Calculated properties

According to HSE06+D3(BJ), NbW3S8 (space group Pm) (remark: doubtful: it includes the strain energy of another functional's geometry) has a formation enthalpy of -1.06 eV atom⁻¹.